We ran PBEsol on the band of the O-H stretch of hydrogen-bonded OH bonded to two La (one mode per cell) at the reacting site before the step O-H* + HfCl4 → O-HfCl3* + HCl on hydroxylated hexagonal La2O3(0001) at a coverage of 10.0 OH per nm² (1.2 nm² cell) (remark: one of several forms of this termination) and found that its mean bond distance of the stretching bonds is 0.985 angstrom.
We ran r2SCAN+rVV10 on the band of the O-H stretch of OH bonded to Hf (the 2nd highest in wavenumber of 3 such; one mode per cell) at the reacting site before the step Hf-O-H* + Ti(OMe)4 → Hf-O-Ti(OMe)3* + MeOH (earlier: HfCl4 binds at O-H and loses Cl as HCl, then H2O replaces the grafted group's Cl with OH, releasing HCl (three times)) on α-cristobalite SiO2(101) with 4.9 single silanols per nm² (1.6 nm² cell) and found that its mean bond distance of the stretching bonds is 0.959 angstrom and its Cartesian interatomic force constant along the bond is 51.2 eV/Å².